Within r2SCAN, the B–B interstitial–interstitial complex in Cu in #225 (pair at 1.75 Å in a cell of 108 lattice sites, bridged by 2 host atoms, 6 Cu in the first shell of each B) is found to have a change in relaxation volume upon pair formation of -0.4 Å^3, a maximum host-atom displacement of 0.50 Å, a q_Bader(B) of -0.28 e and a closest B-Cu contact of 1.97 Å.
Within transition-state theory on rev-vdW-DF2//r2SCAN+rVV10, the reaction Mo(CO)6 → Mo(CO)5* + CO at a full inhibitor layer of benzotriazole (bound by benzotriazole + OH* → C6H4N3* + H2O; 2.1 per nm²), less one molecule per cell, on amorphous SiO2 with 4.1 OH per nm² (1.45 nm² cell, gas at 10 Pa) (remark: not checked against measurements; one patch of a glass that a learned potential made; the reference layer relaxed to a lower form; the slab has a lower form; with estimated vibrations) is found to have an Arrhenius activation energy of the reaction from the adsorbed state at 250 °C of 1.31 eV, a log10 of the surface reaction rate constant relative to the adsorbed state, k in s⁻¹, T = 250 °C of 0.3, a log kb (base 10, backward reaction, s⁻¹) at 250 °C of 7.0, an Arrhenius activation energy for product desorption into the gas phase at 250 °C of 0.16 eV, a decadic logarithm of the rate constant for release of the gaseous product from the surface in s⁻¹ at 250 °C of 11.9 and a log10 of the reaction probability per surface collision at 250 °C of -12.4.
Within scalar-relativistic ωB97M-V, a single gas-phase pair of neutral C and As atoms (lowest state found, head-on (180° c.m. scattering), c.m. energies) (remark: not checked against measurements) is found to have a turning-point distance for a collision energy of 1000 eV of 0.371 Å and a turning-point distance for a collision energy of 3000 eV of 0.2262 Å.
The band of the N-H stretch of NH bonded to Hf and Si (one mode per cell) at the reacting site after the step N-H* + HfCl4 → N-HfCl3* + HCl on Si(100)-2×1 saturated with one NH2 and one H per dimer (NH2 groups aligned on one side of the row) (A_cell = 1.2 nm²) was studied in r2SCAN+rVV10 (remark: not checked against measurements; this method's intensities are noisy on Si and Ge, and weak ones by twofold or more; the product may have lower forms), where its IIR per cell (E ⊥ surface) equals 0.0 km/mol.
An In atom (with a share of the trapped electrons; neighbours O at 2.09, 2.14, 2.14 and 2.47 Å; nearest metal In at 3.04 Å; 4.18 Å from the defect) at interstitial H (charge -1; as a hydroxyl; nearest metals In at 2.3 Å, In at 2.6 Å, In at 2.7 Å, In at 2.8 Å and In at 3.0 Å) in amorphous In2O3 was studied in r2SCAN (remark: not checked against measurements; a learned potential made the glass; it may ionize in a larger cell; metals trap two of the electrons, and in HSE06 such forms are almost never as stable as charge +1; includes a lasting rearrangement of the glass; without the cell's charged background, about 0.2 eV higher per unit of positive charge; with the core hole its sign may differ), where its initial-state chemical shift of the In 1s binding energy from its mean in the defect-free film equals 0.27 eV and its change in the atom's initial-state In 1s binding energy on introducing the defect equals 0.21 eV.
an O vacancy in amorphous In-Ga-Zn oxide (In:Ga:Zn = 5:1:6) (162-atom sample no. 6) was studied in HISS + transition-state theory with r2SCAN prefactors (remark: a learned potential made the glass; not checked against measurements), where its base-10 logarithm of the defect diffusivity in cm²/s at 100 °C, Fermi energy at the conduction band edge, with trapping at charge 0 equals -16.9, its base-10 logarithm of the defect diffusivity in cm²/s at 200 °C, Fermi energy at the conduction band edge, with trapping at charge 0 equals -13.3, its base-10 logarithm of the defect diffusivity in cm²/s at 300 °C, Fermi energy at the conduction band edge, with trapping at charge 0 equals -11.0 and its base-10 logarithm of the defect diffusivity in cm²/s at 400 °C, Fermi energy at the conduction band edge, with trapping at charge 0 equals -9.3.
an isolated pair of neutral F and Pb atoms (lowest electronic state found, relative to the separate atoms) was studied in scalar-relativistic LDA (remark: not checked against measurements), where its interaction energy ΔE_int at 0.25 Å equals 7145.5 eV, its interaction energy ΔE_int at 0.3 Å equals 4603.4 eV, its interaction energy ΔE_int at 0.35 Å equals 3106.5 eV, its interaction energy ΔE_int at 0.4 Å equals 2179.6 eV, its interaction energy ΔE_int at 0.45 Å equals 1569.8 eV and its interaction energy ΔE_int at 0.5 Å equals 1149.0 eV.
Within r2SCAN+rVV10, the polar Pca2₁ phase of HfO2 with 3.12 cat.% Mg and compensating vacancies on 1.56% of O sites ((111) film, in-plane biaxial strain -1%, a single quasi-random Hf31MgO63 configuration, best (lowest) unconstrained path found for reversing P in 32 f.u.) is found to have a cell volume per cation at the saddle point of 33.30 Å^3 and a theoretical electronic band gap (at the transition state) of 4.51 eV.
Within HSE06-D3//r2SCAN+rVV10, HexSH adsorbed on diamond(100)-(2×1), with one H on each dimer atom (non-dissociative adsorption, θ = 0.99 nm⁻²) (remark: not checked against measurements) is found to have an E_slab+ads − E_slab − E_ads,free of -0.63 eV.
Within rev-vdW-DF2, SOCl2 adsorbed on the clean TiN(100) surface (coverage 0.86 per nm², reacted: split into SO (on Ti) and 2 × Cl (on Ti), 2 S-Cl bonds opened) (remark: the same calculation in r2SCAN+rVV10 missed its lab check; other products may be lower) is found to have an E_ads for reactive adsorption from the gas phase (negative if exothermic) of -5.43 eV.
the wet-etch step in which aqueous F⁻ breaks the Ge-O bond of GeF3-OSiH3 (cluster model for SiGe oxide) (explicit solvation by 3 further H2O, 1 mol dm⁻³ etchant, by an associative mechanism) was studied in r2SCAN-D4/SMD//B3LYP-D4 (remark: this method missed its lab check), where its ΔG‡ at 25 °C (maximum rise in G from the reactants or any prior minimum) equals 43.0 kJ mol⁻¹ and its log10 of the per-bond transition state theory rate in s⁻¹ at 25 °C in 1 M etchant equals 5.3.
Within BEEF-vdW on rescaled rev-vdW-DF2 geometries, the (111) face of palladium with one molybdenum atom incorporated substitutionally in its first atomic layer (remark: the same calculation in rev-vdW-DF2 missed its lab check on pure metals) is found to have a substitutional energy of Mo at the Pd site (μ_Mo and μ_Pd from the pure solids) of -0.18 eV and an energy change on moving the impurity to this site from an equivalent site 4.5 Å below the surface of 0.83 eV.
a V_O–N complex (2 N in place of 2 O next to the vacancy) near the a-SiO2/a-InGaZnO4 interface in model 2 (z = 0.4 Å into amorphous SiO2, with z = 0 at interface 1) was studied in HSE06 (remark: one site in one model), where its total spin moment in charge state 0 equals 0.00 μB.
A Mg_i center in monoclinic As2Se3 (μi = μi(pure element) for every species) was studied in rev-vdW-DF2 with HSE06 band edges (remark: a lower state may be missing; not checked against measurements), where its formation energy with the Fermi level at midgap equals -1.38 eV and its equilibrium charge state for a mid-gap Fermi level equals 2 e.
Within LAK on r2SCAN geometries, a Ga atom (bonded to 4 O at 1.84 to 1.90 Å) (the lower in coupling of 2 such) in amorphous In-Ga-Zn oxide (In:Ga:Zn = 3:2:1) (defect-free, quenched sample 2) (remark: such values missed their lab check; a learned potential made the glass) is found to have a ⁷¹Ga C_Q of 18.9 MHz.
the surface dissociation step OSiO* + * → SiO* + O* on Al/Ir-terminated IrAl(110) was studied in r2SCAN+rVV10//rev-vdW-DF2 (remark: the same calculation in rev-vdW-DF2 missed its lab check), where its transition-state energy relative to the adsorbed reactant equals 1.28 eV.
Within ωB97M-V//ωB97X-D3(BJ), the loss of O⁻ from ReO2(OH) on gas-phase electron attachment to leave neutral ReO(OH) (remark: not checked against measurements) is found to have a thermochemical threshold at 0 K of 5.28 eV.
a single gas-phase pair of neutral Cu and La atoms (lowest electronic state identified) was studied in scalar-relativistic r2SCAN, where its energy separation of the two lowest-lying electronic configurations found at an internuclear distance of 2 Å equals 0.14 eV and its energy separation of the two lowest-lying electronic configurations found at an internuclear distance of 2.2 Å equals 0.04 eV.
Within PBEsol, 3-atom silver cluster on the (110) surface of tantalum (most stable structure located, not reacted with the substrate) (remark: the same calculation in r2SCAN+rVV10 missed its lab check) is found to have an Eb/n relative to isolated adatoms (positive = attractive) of 0.03 eV, an adatom detachment energy (one atom, final state an isolated adatom) of 0.07 eV, a per-atom energy with the bulk metal as zero of -0.30 eV and a per-atom atomisation energy of the adsorbed cluster into gas-phase atoms, leaving the clean slab of 3.39 eV.
Within DD-PBE0, an O vacancy in amorphous Ga-Zn oxide (Ga:Zn = 1:1) (162-atom sample no. 3, Fermi level at the conduction band minimum, against ½O2) (remark: a learned potential made the glass; not checked against measurements) is found to have a lowest defect formation energy over all sites, charge state +2 of 4.27 eV and a lowest defect formation energy over all sites, charge state 0 of 2.88 eV.
P21/c Hf0.5Zr0.5O2 with 6.25% of the cations replaced by Te (zero stress, one Hf15Zr15Te2O64 special quasirandom structure (SQS)) was studied in r2SCAN+rVV10, where its Q_Bader(Te), mean equals 2.49 e, its Q_Bader(Hf), mean equals 2.72 e, its Q_Bader(Zr), mean equals 2.69 e and its Q_Bader(O), mean equals -1.35 e.
Within r2SCAN-D4//ωB97X-D3(BJ), gaseous SiCpMe2 (name: (cyclopentadienyl)dimethylsilicon) (remark: not checked against measurements) is found to have a vertical ionization energy of 7.11 eV, an adiabatic ionization energy of 5.51 eV, a VEA of 0.48 eV, an AEA of 1.13 eV and an E(neutral) − E(anion) at the anion's equilibrium geometry of 1.73 eV.
Within r2SCAN+rVV10, the reaction O-H* + HfCl4 → O-HfCl3* + HCl (first ligand exchange) on hydroxylated monoclinic ZrO2(001), with 7.5 bridging OH per nm² (1.07 nm² cell) (remark: the saddle covers only a later part of the step) is found to have a Bader net atomic charge on the reacting H atom, transition state of 0.46 e, a Bader net atomic charge on the reacting Hf atom, transition state of 2.58 e and a Bader net atomic charge on the reacting Cl atom, transition state of -0.52 e.
Within r2SCAN+rVV10, MoCl5 adsorbed on a full inhibitor layer of hexafluoroacetylacetone (enol) (bound by Hhfac → C5HO2F6* + ½ H2; 2.0 per nm²), less one molecule per cell, on bare W(110) (1.48 nm² cell) (remark: not checked against measurements) is found to have a ΔE_ads for the molecularly adsorbed state (negative = stable) of -5.75 eV.
I(ads) on RuAl(100) (Al termination, O precoverage 20.5 nm⁻²) (lateral cell area: 1.07 nm²) was studied in optB88-vdW//rev-vdW-DF2 (remark: the same calculation in rev-vdW-DF2 missed its lab check on clean surfaces; the surface itself rearranges; the layer rearranges into a lower form than its reference; may include a further rebuilding of the surface), where its chemisorption or physisorption energy (negative if bound) equals -2.03 eV and its weakening of adsorption relative to the clean surface (positive if weaker) equals 1.12 eV.
Within HSE06 on r2SCAN geometries, a Ga atom (bonded to 5 O; 2.92 Å from the defect) at interstitial H (charge +1; as a hydroxyl; nearest metals Ga at 2.3 Å, Ga at 2.6 Å, Ga at 2.7 Å, Ga at 2.8 Å and Ga at 2.9 Å) in a-Ga2O3 (remark: such values missed their lab check; a learned potential made the glass; includes a lasting rearrangement of the glass) is found to have a ⁷¹Ga C_Q of 19.8 MHz.
CNC(CH2)NC adsorbed on CH-precovered Ru(0001) with 7.9 CH per nm² (lateral cell area: 1.02 nm²) was studied in RPBE//rev-vdW-DF2 (remark: the same calculation in rev-vdW-DF2 missed its lab check on clean surfaces; the layer rearranges into a lower form than its reference; the layer has a lower arrangement that the search missed), where its ΔEf (vs. CH4(g), NH3(g), H2(g)) equals 8.24 eV and its weakening of adsorption relative to the clean surface (positive if weaker) equals 0.83 eV.
the binding of the C2H4NO2⁻ anion to [Sn(H2O)5]²⁺ yielding [Sn(C2H4NO2)(H2O)2]⁺ + 3 H2O in water (ligand, in any protonation state: glycinate) was studied in r2SCAN-D4/SMD//B3LYP-D4 with no outer waters (remark: the same calculation in ωB97M-V/SMD missed its lab check; the method's mean absolute error on like measurements is 8.8 log units), where its log₁₀ K_bind (25 °C) equals 17.4.
polar orthorhombic HfO2 (space group Pca2₁) (at the equilibrium lattice parameters) was studied in r2SCAN+rVV10, where its theoretical electronic band gap equals 4.98 eV.
Within DD-PBE0 on r2SCAN geometries, an extra Mg atom in organosilicate glass (SiCOH) with CH2 as a quarter of its bridges (0 charge state, average over supercells) (remark: not checked against measurements; the glass is a bond-switching model; a lower path may be missing) is found to have an energy barrier to migrate 10 Å from the most stable site of 2.45 eV.
Within HSE06 on r2SCAN geometries, an In atom (bonded to 6 O at 2.15 to 2.32 Å) in In-Ga-Zn oxide (amorphous, 10:1:1 metal atomic ratio) (pristine structure from quench run 3) (remark: such values missed their lab check, which had only other elements; a learned potential made the glass) is found to have a nuclear quadrupole interaction constant C_Q(¹¹⁵In) of 85 MHz.
Within PBEsol, WSi2 in #139 (C11b phase, pure shear stress on the (013) plane in the [100] direction) (remark: not checked against measurements) is found to have an engineering shear strain at peak shear stress of 19.6 %.